Crystal, Symmetry, Method, Bulk modulus [GPa]
CdHfKS₄Tl, "I222, orthorhombic", PET-OMat-S+D3(BJ) (machine-learned potential), 29